## Pt adatom on the Si-terminated (011) facet of PtSi, with lattice parameters b < a < c and 12.7 Pt atoms per nm² preadsorbed, lateral cell area: 1.58 nm²
rev-vdW-DF2 results
remark: the surface itself rearranges; the layer rearranges into a lower form than its reference; the layer has a lower arrangement that the search missed; the layer is metastable
shortest adsorbate-to-substrate Pt–Si bond distance: 2.37 Å
shortest Pt-Pt bond length at the adsorbate/surface interface: 2.62 Å